According to r2SCAN+rVV10, the reaction O-H* + Si2Cl6 → O-Si(SiCl3)Cl2* + HCl (first ligand exchange; SiCl3 = trichlorosilyl) on 4H-SiC(0001), with one OH on each top Si atom (0.98 nm² cell) (remark: on the hexagonally stacked one of this polytype's two terraces) has a difference in surface-normal dipole per cell, reacted surface without any gaseous product minus the step's starting surface (positive towards the vacuum) of -0.35 e Å. At the r2SCAN+rVV10 on rescaled rev-vdW-DF2 geometries level, interstitial boron just below the rhodium (110) surface (1.6 B atoms/nm², most stable site 2.15 to 4.3 Å deep) (remark: the same calculation in rev-vdW-DF2 missed its lab check on pure metals) shows an absorption energy of B relative to BH3(g) − 3/2 H2(g) (negative = exothermic) of -1.07 eV and an energy referenced to boron adsorbed on the surface of 0.83 eV. According to binary-encounter-Bethe (BEB) theory on G0W0 levels//ωB97X-D3(BJ), gaseous Zn(dmae) (name: (2-dimethylaminoethoxo)zinc) (remark: not checked against measurements) has an E(σ_max) for electron-impact ionization of 82 eV. According to DFT (r2SCAN), Pd in solid solution in rhodium silicide (RhSi) [Pnma] (rich limits set by the pure elements or spontaneous vacancies, ignoring other compounds) (remark: this method missed its lab check) has an equilibrium activation energy Q for diffusion via Si vacancies in the Rh-rich limit, measured from its lowest-energy site of 2.39 eV and an activation energy for Si-vacancy-mediated diffusion at equilibrium under Si-rich conditions, referenced to the most stable site of 7.46 eV. According to r2SCAN on HSE06 geometries, a defect pair of W incorporated on the Hf sublattice and a vacancy on the O sublattice (WHf–VO) in monoclinic hafnia (charge -2, spin 1, on the O site with 3 Hf at a mean 2.08 Å, about C1 symmetry, nucleus: O with 3 Hf at 2.05 to 2.12 Å, 3.31 Å from the atom with the most spin) (remark: the ground state is unsure; in a test radical the isotropic part was over 25% off the all-electron value) has an isotropic hyperfine parameter a for ¹⁷O of -5.07 MHz and an anisotropic part b of the ¹⁷O hyperfine interaction (A∥ = a_iso + 2b) of -1.58 MHz. According to rev-vdW-DF2, the reaction NiCp2* → Ni(cyclo[CCHCHCHCH])(Cp)* + H* on Ni/Si-terminated NiSi(111) precovered with 2.6 N(CH3)2 per nm² (1.54 nm² cell) has a C-H separation at the saddle point for the dissociating bond of 1.55 Å, a magnitude of the TS imaginary frequency with the slab atoms held fixed of 876 cm-1, a q_ads(TS), net Bader charge of -0.83 e and a ΔZPE‡ (forward) of -0.20 eV. At the r2SCAN ΔSCF on HSE06 geometries level, an Al atom (bonded to 4 O at 1.77 to 2.01 Å and 1 N at 2.01 Å; bonded to the added N; 0.1 Å into the amorphous InGa3Zn2O8 from the interface) at N on O's site with added H (charge 0; 1.0 Å into the amorphous InGa3Zn2O8 from the interface) in a stack of a-Al2O3/a-InGa3Zn2O8 stack (remark: atoms' shifts narrowly missed their lab check; one small model of the interface; the frozen core made Al's shifts 12% off in test molecules; includes this model's interface dipole) shows an Al 2p binding energy shift relative to the average inside the defect-free amorphous Al2O3 of -0.10 eV. At the r2SCAN+rVV10 level, Mo on Sb's site in BiSbTe3 [P2/m] (an ordered alloy) (remark: the spin is unsure) shows a N_unpaired (q = 0) of 3 and a Mo local moment for q = 0 (PAW sphere) of 2.49 μ_B. At the rev-vdW-DF2 level, an ordered monolayer of the thiol C7H8S (R-SH → RS* + H*, R = benzyl, H* on a surface anion) on bare rutile SnO2(110) (2.33 molecules per nm², 1 per cell) (remark: this kind of calculation missed its lab check; sensitive to the slab's thickness; such tilts were far too large) shows a cant angle of the chains from the surface normal of 67 degrees. At the B2GP-PLYP-D3(BJ)//ωB97X-D3(BJ) level, the gas-phase dissociation Ti(C5Me5)H3 → TiH3 + C5Me5 (remark: not checked against measurements) shows a D_0 of 4.27 eV. At the HSE06 on r2SCAN geometries level, an O atom (bonded to 1 In and 2 Ga; 2.54 Å from the defect) at an O vacancy holding two H (charge 0; as two H on metals; the missing O was bonded to 2 In and 1 Ga; nearest metals Ga at 1.9 Å, Ga at 2.7 Å, In at 2.9 Å, Ga at 3.2 Å and In at 3.3 Å) in a-InGaO (In:Ga = 1:2) (remark: such values missed their lab check; a learned potential made the glass) shows an oxygen-17 quadrupolar coupling C_Q of 6.53 MHz. According to hybrid DFT (HSE06), a Hf atom (bonded to 6 O at 1.99 to 2.31 Å; 5.5 Å from the defect's centre; 1.4 Å into the orthorhombic Hf0.5Zr0.5O2 from the interface) at an O vacancy with added 2 H (charge +4; 0.4 Å into the amorphous SiO2 from the interface) in a stack of o-phase Hf0.5Zr0.5O2(100) on an amorphous SiO2 layer (remark: one small model of the interface; the alloy is an ordered stand-in; the passivant doesn't stay bonded at the defect) has a ground-state intrinsic atomic orbital charge q_IAO of Hf of 1.59 e.